DFT results

According to DFT (PBE), monoclinic IrNi3Ge2Si2 in Pm (biaxial ε∥ = +1.5%, (100) plane) has a near-Fermi-level density of states (DOS, window half-width ≈ 0.2 eV) of 0.321 states/eV per atom, an E(ε) − E(0) of 3.449 meV/atom and a mean in-plane stress (negative in compression) of 2.699 GPa.